DFT results

Crystal; Symmetry; System; Method; Remark; Result
CaRh6As4; P-6m2; Sn substituting for As (9-fold site), 1 in 12; r2SCAN+SOC; -; density of states within about 0.4 eV of the Fermi energy 0.469 states/eV per atom
tetragonal CoSn2; I4/mcm; Al at the Co position, 1 of 8 replaced; r2SCAN+rVV10; -; density of states within about 0.4 eV of the Fermi energy 0.500 states/eV per atom
trigonal TiTaW; P3m1; Mo at the Ta position, 1 of 9 replaced; DFT-HSE06; -; density of states within about 0.4 eV of the Fermi energy 0.758 states/eV per atom
Ag2CuAl9; P-3; neutral Ag interstitial, 36-atom cell; DFT (LDA); -; density of states within about 0.4 eV of the Fermi energy 0.342 states/eV per atom
monoclinic NbW3Co2Ni2Ge4; Pm; -; rMS-RPBEl; -; density of states within about 0.4 eV of the Fermi energy 0.619 states/eV per atom
Ru2Ni5Ge2Si2; P3m1; neutral Ni vacancy (next to 3 Ge, 5 Ni, 3 Ru and 3 Si), 33-atom cell; DFT-HSE06; -; density of states within about 0.4 eV of the Fermi energy 0.335 states/eV per atom
tetragonal NbAu2Zn3; P4/mmm; neutral N in an interstitial position, 24-atom supercell; DFT-PBEsol; -; density of states within about 0.4 eV of the Fermi energy 0.401 states/eV per atom
Zr3TaTe8; R-3m; -; HSE06+D3(BJ); -; density of states within about 0.4 eV of the Fermi energy 0.333 states/eV per atom
tetragonal Mg5CuNi2O8; P4/mmm; -; TASK; doubtful; "density of states within about 0.4 eV of the Fermi energy 0.074 states/eV per atom; spin polarization P close to the Fermi level 65.01 %; maximum spin magnetic moment on a single atom 1.689 Bohr magnetons"
rhombohedral HfZr2MoC4; R3m; neutral Hf-on-Zr antisite defect (site 1 of 2), 32-atom supercell; DFT-PBEsol; -; density of states within about 0.4 eV of the Fermi energy 0.259 states/eV per atom
rhombohedral LaPt4Zn2Al; R-3m; -; r2SCAN+SOC; -; density of states within about 0.4 eV of the Fermi energy 0.421 states/eV per atom
tetragonal TaNbRu4Co2; P4/mmm; neutral Nb-on-Ta antisite defect, 32-atom supercell; DFT-HSE06; -; density of states within about 0.4 eV of the Fermi energy 0.723 states/eV per atom
tetragonal MoPd4; I4/m; -; DFT-r2SCAN; -; density of states within about 0.4 eV of the Fermi energy 0.743 states/eV per atom
orthorhombic Ba3LaTe4; Cmmm; Ca at the Ba position (site 1 of 2), 1 of 12 replaced; DFT-PBEsol; -; density of states within about 0.4 eV of the Fermi energy 0.392 states/eV per atom
Sb4SeTe5; Imm2; -; r2SCAN+rVV10; -; density of states within about 0.4 eV of the Fermi energy 0.578 states/eV per atom
cubic NbCo2; Fd-3m; Mn at the Nb position, 1 of 8 replaced; DFT-HSE06; -; "density of states within about 0.4 eV of the Fermi energy 0.493 states/eV per atom; spin polarization P close to the Fermi level 1.39 %; net spin magnetization integrated over the cell 38.97 Bohr magnetons; maximum spin magnetic moment on a single atom 4.158 Bohr magnetons"
tetragonal BaAg3Sn; I4mm; Zn at the Ag position (5-fold site), 1 of 15 replaced; DFT-PBEsol; doubtful: the average over energy may be far from the value at the Fermi level itself, and can even change the other way; density of states within about 0.4 eV of the Fermi energy 0.431 states/eV per atom
tetragonal Yb2PdPt5; I4/mmm; -; OFR2; -; "density of states within about 0.4 eV of the Fermi energy 0.786 states/eV per atom; ΔE_mix vs. Pm-3m YbPt3 and Pm-3m YbPd3 -4.647 meV per atom"
orthorhombic W2MoVSe8; Pmm2; -; rev-vdW-DF2; -; density of states within about 0.4 eV of the Fermi energy 0.373 states/eV per atom
monoclinic MoAl5; C2/c; Y at the Mo position, 1 of 6 replaced; r2SCAN-L; -; density of states within about 0.4 eV of the Fermi energy 0.272 states/eV per atom
cubic Fe3Pt; Pm-3n; W at the Fe position, 1 of 24 replaced; r2SCAN+rVV10; -; "density of states within about 0.4 eV of the Fermi energy 0.536 states/eV per atom; spin polarization P close to the Fermi level -44.85 %; net spin magnetization integrated over the cell 69.47 Bohr magnetons; maximum spin magnetic moment on a single atom 3.103 Bohr magnetons"
Ca3GaO; Pm-3m; Hg substituting for Ga, 1 in 7; DFT-r2SCAN; -; density of states within about 0.4 eV of the Fermi energy 0.512 states/eV per atom
hexagonal Co7Ge4; P-6m2; Pt at the Co position (site 1 of 4), 1 of 21 replaced; DFT-PBEsol; -; "density of states within about 0.4 eV of the Fermi energy 1.165 states/eV per atom; spin polarization P close to the Fermi level -29.01 %; net spin magnetization integrated over the cell 9.065 Bohr magnetons; maximum spin magnetic moment on a single atom 1.014 Bohr magnetons"
Ta3Ru4Al; P4/mmm; Si substituting for Al, 1 in 4; DFT-r2SCAN; -; density of states within about 0.4 eV of the Fermi energy 0.510 states/eV per atom
tetragonal SrRh4Si3; P4/mmm; -; HSE12s; -; density of states within about 0.4 eV of the Fermi energy 0.302 states/eV per atom
La2RhSi3; P6/mmm; neutral La-on-Rh antisite, 24-atom cell; DFT-r2SCAN; -; density of states within about 0.4 eV of the Fermi energy 0.443 states/eV per atom
monoclinic MoVPt2Se8; P2; -; rVV10; -; "density of states within about 0.4 eV of the Fermi energy 0.408 states/eV per atom; spin polarization P close to the Fermi level -11.73 %; maximum spin magnetic moment on a single atom 0.953 Bohr magnetons"
Ag9Cu3Sn4; Pm; Pb substituting for Sn (site 4 of 4), 1 in 8; optB88-vdW; doubtful; density of states within about 0.4 eV of the Fermi energy 0.293 states/eV per atom
monoclinic Mg2Pd5Au5; C2/m; -; HSE12; -; density of states within about 0.4 eV of the Fermi energy 0.229 states/eV per atom
orthorhombic La3Cu4P4; Immm; neutral vacancy on the La sublattice (14-fold site), 33-atom supercell; DFT-r2SCAN; -; density of states within about 0.4 eV of the Fermi energy 0.301 states/eV per atom
hexagonal Cu6AuSn; P-6m2; -; DFT-PBEsol; -; density of states within about 0.4 eV of the Fermi energy 0.308 states/eV per atom
tetragonal PdCuAl2; P4/mmm; neutral vacancy on the Al sublattice, 32-atom supercell; r2SCAN+SOC; -; density of states within about 0.4 eV of the Fermi energy 0.241 states/eV per atom